Computed values

When the hafnium vanadium phosphide HfV₃P₂ (I4mm) is calculated with MS-B86bl, the electronic density of states near the Fermi level (within about 0.2 eV) is 0.711 states/eV per atom.
When the magnesium cadmium zinc oxide MgCd₂Zn₂O₅ (Imm2) is calculated with r2SCAN, the conduction-band effective mass is 0.18 mₑ.